[RPBE//rev-vdW-DF2] the reaction N(CH3)2* → CH3NCH2* + H* on Mo(110): forward activation barrier from the adsorbed reactant = 0.76 eV
[r2SCAN+rVV10//rev-vdW-DF2] surface reaction CH3C(C)N_ads → CH3CC_ads + N_ads on single-crystal Co(0001) (remark: the same calculation in rev-vdW-DF2 missed its lab check): forward activation barrier from the adsorbed reactant = 1.08 eV
[r2SCAN+rVV10//rev-vdW-DF2] the reaction HCN* → CN* + H* on Al/Ni-terminated NiAl(110) (remark: the same calculation in rev-vdW-DF2 missed its lab check): forward activation barrier from the adsorbed reactant = 1.09 eV, transition-state energy referenced to the vapor-phase reactant = -0.43 eV
[r2SCAN+rVV10//rev-vdW-DF2] dissociation of surface-bound cyclo[CCHCHCHCH] into cyclo[CCCHCHCH]* and H* on NbSi2(10-12) terminated by Si (remark: the same calculation in rev-vdW-DF2 missed its lab check; the surface itself rearranges): forward activation barrier from the adsorbed reactant = 1.19 eV
[rev-vdW-DF2] the reaction CH3CNC(CH3)NC(CH2)CH2* → CH2C(CH2)NC(CH3)NCCH2* + H* on Ni-terminated δ-Ni2Si(100) (axes b < a < c) (remark: this method missed its lab check): forward activation barrier from the adsorbed reactant = 0.69 eV
[rev-vdW-DF2] the reaction SiF2I* → SiF2* + I* on Si-terminated MnP-type RhSi(011) (axes b < a < c) (remark: this method missed its lab check; the saddle has no imaginary mode on a rigid slab): forward activation barrier from the adsorbed reactant = 0.00 eV
[rev-vdW-DF2] reaction W((CH3)3CN)2(N(CH3)2)* → W((CH3)3CN)(N(CH3)2)* + (CH3)3CN* on W(110) (remark: this method missed its lab check): forward activation barrier from the adsorbed reactant = 1.01 eV
[RPBE//rev-vdW-DF2] dissociation of adsorbed CH3NH2 into adsorbed CH3NH and an adsorbed H atom on Si-terminated PtSi(011) (axes b < a < c): forward activation barrier from the adsorbed reactant = 0.92 eV, transition-state energy referenced to the vapor-phase reactant = 0.02 eV